- tetragonal BaO₃Ti (P4mm): DFT-LDA lattice constant a 3.943 Å, lattice constant c 3.994 Å, density 6.235 g/cm³, mean distance to the nearest neighbour 2.088 Å, shortest distance from Ti to another atom 1.861 Å [experimental value: a = 3.992, c = 4.032 Å (tetragonal perovskite), density 6.017 g/cm³ (theoretical (fully dense) density)]
- Ba8P4OH2 (I4/mmm): SevenNet-0 (machine-learned potential) volume 30 Å³ per atom